Y2CoPtB (P4/mmm, no. 123); BLYP; ΔH_f: -0.66 eV atom⁻¹
HfAuGa (F-43m, no. 216); PBEsol; ΔH_f: -0.53 eV atom⁻¹
Ta3Mo3Al2C4 (P3m1, no. 156); r²SCAN; ΔH_f: -0.29 eV atom⁻¹
La3InS (Pm-3m, no. 221); PBEsol; ΔH_f: -0.96 eV atom⁻¹
BaMg2As2 (I4/mmm, no. 139); HSE06 (remark: doubtful: it includes the strain energy of another functional's geometry); ΔH_f: -1.08 eV atom⁻¹
TaTi3C4 (Cmmm, no. 65); r²SCAN; ΔH_f: -1.02 eV atom⁻¹
TaTi4VC3 (P3m1, no. 156); PBEsol; ΔH_f: -0.61 eV atom⁻¹
BaSr3Hf4O12 (P4/mmm, no. 123); MACE-MPA-0 (machine-learned potential); ΔH_f: -3.52 eV atom⁻¹
Nb2Ru2CN3 (P2/m, no. 10); HSE06 (remark: doubtful: it includes the strain energy of another functional's geometry); ΔH_f: -0.20 eV atom⁻¹
SnSiO4 (P2/c); LDA (remark: doubtful: it includes the strain energy of another functional's geometry); ΔH_f: -2.51 eV atom⁻¹
ScRhPt2 (P4/mmm); LDA; ΔH_f: -0.95 eV atom⁻¹
CuAuCdSiTe4 (I-4, no. 82); LDA; ΔH_f: -0.11 eV atom⁻¹